Computed values

formula & case & theory & remark & minimax barrier for long-range diffusion starting at the lowest-energy site, charge state +2 [eV] \\
\hline
O vacancy in low-density a-InGaZnO$_4$ (density 5.24 g/cm³) & 168-atom sample no. 1 & HSE06 hybrid DFT & a learned potential made the glass; not checked against measurements; corrected for the glass's own relaxation & 1.37 \\